Simulation summary

Task: estimate the r²SCAN result for Cu2CdSiSe2S2 (C2).
Answer: refractive index for light polarized at θ = 63° from z and φ = 180° from x 2.722, refractive index for light polarized along the b axis 2.744 and refractive index for light polarized at θ = 27° from z and φ = 0° from x 2.776

Task: estimate the r2SCAN and r2SCAN+rVV10 result for silver(I) tricyanomethanide (Ima2).
Answer: na 1.975, refractive index for light polarized along the b axis 1.627 and nc 1.897

Task: estimate the r²SCAN result for KAg2SbS4 (I-42m).
Answer: refractive index for light polarized perpendicular to the c axis 2.545 and nc 2.289

Task: estimate the r²SCAN result for CsH2PO4 (P21).
Answer: refractive index for light polarized along the b axis 1.510, refractive index for light polarized at θ = 1° from z and φ = 180° from x 1.517 and refractive index for light polarized at θ = 89° from z and φ = 0° from x 1.535
When CsH2PO4 (P21/m) is measured, the refractive index is 1.508 (at 589 nm, least principal value, optical microscopy).

Q: What does r²SCAN give for ordered Mg0.8Cd0.2Te (P3m1)?
A: The refractive index for light polarized perpendicular to the c axis is 2.316 and the nc is 2.319.

Task: estimate the r²SCAN result for Na4SnO3 (Cc).
Answer: refractive index for light polarized at θ = 60° from z and φ = 180° from x 1.844, refractive index for light polarized along the b axis 1.865 and refractive index for light polarized at θ = 30° from z and φ = 0° from x 1.890

Task: estimate the r²SCAN result for AgMg2AlTe4 (I-42m).
Answer: refractive index for light polarized perpendicular to the c axis 2.477 and nc 2.429

Q: What does r²SCAN give for AgAsO2 (C2)?
A: The refractive index for light polarized along the b axis is 1.948, the refractive index for light polarized at θ = 41° from z and φ = 180° from x is 2.025 and the refractive index for light polarized at θ = 49° from z and φ = 0° from x is 2.063.

Task: estimate the r2SCAN and r2SCAN+rVV10 result for In2Te3 (Cc).
Answer: refractive index for light polarized at θ = 86° from z and φ = 180° from x 2.936, refractive index for light polarized along the b axis 2.961 and refractive index for light polarized at θ = 4° from z and φ = 0° from x 3.032

Q: What does r²SCAN give for WMoSe4 (P-6m2)?
A: The refractive index for light polarized perpendicular to the c axis is 3.897 and the nc is 2.557.

Q: What does r²SCAN give for ordered ZnSn0.5Ge0.5N2 (I-4)?
A: The refractive index for light polarized perpendicular to the c axis is 2.532 and the nc is 2.551.

Task: estimate the r²SCAN result for cinnabar (mercury(II) sulfide) (P3221).
Answer: refractive index for light polarized perpendicular to the c axis 2.659 and nc 2.965
Experiment gives it a refractive index of 2.91 (cinnabar, single crystal, at 589 nm, in the basal plane) and a refractive index of 2.8522 (α, single crystal, at 10000 nm, along c, 298 K).

Q: What does r²SCAN give for SrGeO3 (P212121)?
A: The na is 1.750, the refractive index for light polarized along the b axis is 1.745 and the nc is 1.736.

Q: What does r²SCAN give for HfP2Se6 (R3)?
A: The refractive index for light polarized perpendicular to the c axis is 2.863 and the nc is 2.290.

Task: estimate the r²SCAN result for MgZn3O4 (Cm).
Answer: refractive index for light polarized at θ = 24° from z and φ = 180° from x 1.943, refractive index for light polarized along the b axis 1.955 and refractive index for light polarized at θ = 66° from z and φ = 0° from x 1.960

Task: estimate the r²SCAN result for ZnIn3AsTe4 (P1).
Answer: refractive index for light polarized at θ = 7° from z and φ = 163° from x 3.049, refractive index for light polarized at θ = 83° from z and φ = −25° from x 3.065 and refractive index for light polarized at θ = 89° from z and φ = 65° from x 3.079

Task: estimate the r²SCAN result for pyrargyrite (silver orthothioantimonite) (R3c).
Answer: refractive index for light polarized perpendicular to the c axis 2.873 and nc 2.684
Experimentally, it has a refractive index of 3.084 (pyrargyrite, at 671 nm, in the basal plane) and a refractive index of 2.881 (pyrargyrite, at 671 nm, along c).

Q: What does r²SCAN give for MgGaAlS4 (I-4)?
A: The refractive index for light polarized perpendicular to the c axis is 2.113 and the nc is 2.149.

Q: What does r²SCAN give for (ClO2)GeF5 (C2221)?
A: The na is 1.642, the refractive index for light polarized along the b axis is 1.476 and the nc is 1.590.

Task: estimate the r²SCAN result for La3Si6N11 (P4bm).
Answer: refractive index for light polarized perpendicular to the c axis 2.288 and nc 2.214

Task: estimate the r²SCAN result for ordered BeSn0.5Si0.5As2 (I-4).
Answer: refractive index for light polarized perpendicular to the c axis 3.278 and nc 3.213

Q: What does r2SCAN and r2SCAN+rVV10 give for CuAu-ordered In0.5Al0.5As?
A: The refractive index for light polarized perpendicular to the c axis is 3.129 and the nc is 3.130.

Task: estimate the r2SCAN and r2SCAN+rVV10 result for Mg3Si4O10(O2) (Cc).
Answer: refractive index for light polarized at θ = 9° from z and φ = 0° from x 1.533, refractive index for light polarized at θ = 81° from z and φ = 180° from x 1.571 and refractive index for light polarized along the b axis 1.573

Task: estimate the r2SCAN and r2SCAN+rVV10 result for Ag3NbTe2Se2 (Cmm2).
Answer: na 2.567, refractive index for light polarized along the b axis 2.528 and nc 2.491

Task: estimate the r²SCAN result for Cd3Se2S (Cc).
Answer: refractive index for light polarized along the b axis 2.484, refractive index for light polarized at θ = 63° from z and φ = 0° from x 2.485 and refractive index for light polarized at θ = 27° from z and φ = 180° from x 2.485

Q: What does r²SCAN give for ZnAlON (Pmc21)?
A: The na is 2.048, the refractive index for light polarized along the b axis is 2.044 and the nc is 2.056.

Q: What does r2SCAN and r2SCAN+rVV10 give for CH3NH3AsO2·H2O (P21)?
A: The refractive index for light polarized at θ = 63° from z and φ = 0° from x is 1.555, the refractive index for light polarized at θ = 27° from z and φ = 180° from x is 1.602 and the refractive index for light polarized along the b axis is 1.662.

Q: What does r²SCAN give for Al17O21N3 (P1)?
A: The refractive index for light polarized at θ = 29° from z and φ = 103° from x is 1.775, the refractive index for light polarized at θ = 63° from z and φ = −55° from x is 1.783 and the refractive index for light polarized at θ = 81° from z and φ = −150° from x is 1.790.

Q: What does r²SCAN give for CuAl3P2Se2 (P-4m2)?
A: The refractive index for light polarized perpendicular to the c axis is 2.656 and the nc is 2.715.

Task: estimate the r2SCAN and r2SCAN+rVV10 result for MgSe (R3m).
Answer: refractive index for light polarized perpendicular to the c axis 2.054 and nc 2.070
When MgSe (phase not stated) is measured, the refractive index is 2.44 (at 589 nm). When MgSe (rock salt, Fm-3m) is measured, the refractive index is 2.44 (at 589 nm).

Q: What does r2SCAN and r2SCAN+rVV10 give for ordered Cd0.25Zn0.75Se (P-4m2)?
A: The refractive index for light polarized perpendicular to the c axis is 2.537 and the nc is 2.547.

Q: What does r²SCAN give for wurtz-stannite Li2CdGeO4?
A: The na is 1.845, the refractive index for light polarized along the b axis is 1.770 and the nc is 1.826.